{"compound": "Ti3Sn", "space_group": "I4/mmm", "method": "GGA-PBEsol", "average DOS within approximately ±0.2 eV of the Fermi level [states/eV per atom]": 1.122, "average Fermi velocity [10⁵ m/s]": 2.272}